Computed values

Within PBEsol on r2SCAN geometries, a substitutional Al impurity at the Ta site in TaN (space group P-6m2) (remark: not checked against measurements) is found to have a dissolution energy of Al with elemental bulk Al and Ta as reference states of 2.50 eV.
a single Ru impurity in hydrogenated a-SiC with 42% H (charge q = +1, E_F − E_VBM = E_g/2, mean of the per-cell minimum-energy sites) was studied in DFT-r2SCAN (remark: not checked against measurements; the glass is a bond-switching model), where its E_sol (ref. bulk Ru) equals 2.47 eV and its solution energy relative to an isolated Ru atom equals -3.81 eV.
Within r2SCAN on r2SCAN+rVV10 geometries, one H2O molecule in hydrogenated amorphous silicon carbide (SiC:H) with 42% H (modelled as Si40C44H60) (at one cell's lowest site, centred 2.94 Å from the nearest atom of the undisturbed glass, closest contact H to H 2.05 Å) (remark: not checked against measurements; the glass is a bond-switching model) is found to have an E(host + dissolved gas) − E(host) − E(free gas) of -0.30 eV.
Within DFT-r2SCAN, a substitutional Si dopant in Mo (space group Im-3m) (remark: not checked against measurements) is found to have a dissolution energy of Si, referenced to bulk Si of -0.52 eV.
A substitutional Co impurity at the Ta site in Ta2C (space group P-3m1) (chemical-potential range limited by precipitation of the pure elements or by vacancies forming spontaneously, without other compounds as competing phases) was studied in PBEsol on r2SCAN geometries (remark: not checked against measurements), where its solution energy of Co under Ta-rich conditions, relative to bulk Co equals 2.52 eV and its solution energy of Co under C-rich conditions, relative to bulk Co equals 1.52 eV.
Within rev-vdW-DF2 on r2SCAN+rVV10 geometries, one H2O molecule in hydrogenated a-Si containing 10 atomic percent hydrogen (represented by H12Si108) (lowest-energy solute site in one amorphous cell, centred 2.69 Å from the nearest atom of the solute-free host, minimum solute–host separation r(H–H) = 1.89 Å) (remark: not checked against measurements; a learned potential made the glass; for the intact gas, which may also react with the glass) is found to have an E(host + dissolved gas) − E(host) − E(free gas) of -0.48 eV.
Within optB86b-vdW on r2SCAN geometries, a substitutional W impurity at the Zr site in ZrB2 (space group P6/mmm) (remark: not checked against measurements; may not be converged with the cell's size) is found to have a dissolution energy of W with elemental bulk W and Zr as reference states of 2.73 eV.
Within DFT-r2SCAN, Sn on Ti's site in TiSi2 (space group Fddd) (rich limits set by the pure elements or spontaneous vacancies, ignoring other compounds) (remark: not checked against measurements) is found to have a solution energy of Sn under Ti-rich conditions, relative to bulk Sn of 4.85 eV and a solution energy of Sn under Si-rich conditions, relative to bulk Sn of 3.26 eV.
One H2O molecule in glassy Ta3N5 (lowest-energy interstitial site of one cell, centre 2.36 Å from the nearest pristine host atom, shortest contact with the host H···N 1.85 Å) was studied in PBE0-D3(BJ) on r2SCAN+rVV10 geometries (remark: not checked against measurements; a learned potential made the glass; bonds of the glass change; for the intact gas, which may also react with the glass), where its E(host + dissolved gas) − E(host) − E(free gas) equals -0.53 eV.
Within PBEsol on rescaled r2SCAN geometries, an O interstitial in Ni3Si (space group Pm-3m) (most favorable position, O surrounded by 1 Si and 3 Ni atoms, with respect to O in gaseous O2) (remark: not checked against measurements) is found to have a solution energy without ZPE correction of 1.07 eV and a solution energy including r2SCAN zero-point energy of 1.14 eV.
One He atom in porous carbon-doped oxide (SiCOH) with a methyl-to-silicon ratio of 2:3 (Si27C18O45H54 supercell) (lowest-energy interstitial site of one cell, centre 2.78 Å from the nearest pristine host atom, shortest contact with the host He···H 2.80 Å) was studied in r2SCAN+rVV10 (remark: not checked against measurements; the glass is a bond-switching model), where its E(host + dissolved gas) − E(host) − E(free gas) equals -0.02 eV and its zero-point vibrational energy (ZPVE) correction to the solution energy equals 0.01 eV.
A substitutional Al impurity at the B site in TiB2 (space group P6/mmm) was studied in optB86b-vdW on r2SCAN geometries (remark: not checked against measurements; may not be converged with the cell's size), where its dissolution energy of Al with elemental bulk Al and B as reference states equals 4.57 eV.
Within HSE06 on r2SCAN geometries, an added Ru atom in a-Al3O3N (charge q = +4, E_F − E_VBM = E_g/2, mean of the per-cell minimum-energy sites) (remark: not checked against measurements; a learned potential made the glass) is found to have a solution energy relative to an isolated Ru atom of 0.37 eV.
Within DD-PBE0 on r2SCAN geometries, an added Cu atom in a-La2O3 (charge q = +1, E_F − E_VBM = E_g/2, mean of the per-cell minimum-energy sites) (remark: not checked against measurements; a learned potential made the glass; the glass settled further in some cells) is found to have a solution energy relative to an isolated Cu atom of -3.22 eV.
an extra Be atom in hydrogenated amorphous silicon carbonitride (SiCN:H) with 39% H (charge +2, Fermi level at mid-gap, mean over cells' lowest sites) was studied in HSE06 on r2SCAN geometries (remark: not checked against measurements; the glass is a bond-switching model; the glass settled further in some cells), where its solution energy relative to an isolated Be atom equals -2.11 eV.
an extra In atom in hydrogenated amorphous silicon carbide (SiC:H) with 42% H (charge 0, mean over cells' lowest sites) was studied in DFT-r2SCAN (remark: not checked against measurements; the glass is a bond-switching model), where its E_sol (ref. bulk In) equals 2.03 eV and its solution energy relative to an isolated In atom equals -0.37 eV.
W on Mo's site in Mo2N (space group I41/amd) (rich limits set by the pure elements or spontaneous vacancies, ignoring other compounds) was studied in DFT-r2SCAN (remark: not checked against measurements; the host's order may not be its lowest; the perfect host can distort, which makes this less sure; may not be converged with the cell's size), where its solution energy of W under Mo-rich conditions, relative to bulk W equals -0.49 eV and its solution energy of W under N-rich conditions, relative to bulk W equals -0.51 eV.
Within rev-vdW-DF2 on r2SCAN+rVV10 geometries, one Ar atom in amorphous Si2N2O (at one cell's lowest site, centred 2.53 Å from the nearest atom of the undisturbed glass, closest contact Ar to O 2.70 Å) (remark: not checked against measurements; a learned potential made the glass) is found to have an E(host + dissolved gas) − E(host) − E(free gas) of 0.61 eV.
an interstitial La in organosilicate glass (SiCOH) where methyl groups number one-third of the Si atoms (charge q = +2, E_F − E_VBM = E_g/2, mean of the per-cell minimum-energy sites) was studied in DFT-r2SCAN (remark: not checked against measurements; the glass is a bond-switching model), where its E_sol (ref. bulk La) equals 0.04 eV and its solution energy relative to an isolated La atom equals -3.89 eV.
Within DFT-r2SCAN, a Cu interstitial in HfC (space group Fm-3m) (remark: not checked against measurements) is found to have a dissolution energy of Cu, referenced to bulk Cu of 5.46 eV.
Within HSE06 on r2SCAN geometries, an added Ru atom in a-Y2Si2O7 (charge q = +2, E_F − E_VBM = E_g/2, mean of the per-cell minimum-energy sites) (remark: not checked against measurements; a learned potential made the glass) is found to have a solution energy relative to an isolated Ru atom of -2.95 eV.
Within HSE06 on r2SCAN geometries, one excess Al atom in hydrogenated a-SiN at 20 at.% H (charge q = +1, E_F − E_VBM = E_g/2, mean of the per-cell minimum-energy sites) (remark: not checked against measurements; the glass is a bond-switching model; the guest binds to a flaw of the glass in some cells) is found to have a solution energy relative to an isolated Al atom of -4.18 eV.
Within r2SCAN+rVV10 on r2SCAN geometries, an extra Co atom in amorphous SiOCN with 11% H (charge +1, Fermi level at mid-gap, mean over cells' lowest sites) (remark: not checked against measurements; the glass is a bond-switching model) is found to have an E_sol (ref. bulk Co) of 2.51 eV and a solution energy relative to an isolated Co atom of -2.38 eV.
Within RPBE on r2SCAN geometries, Mn on Hf's site in HfN (space group Fm-3m) (remark: not checked against measurements) is found to have a dissolution energy of Mn with elemental bulk Mn and Hf as reference states of 2.30 eV.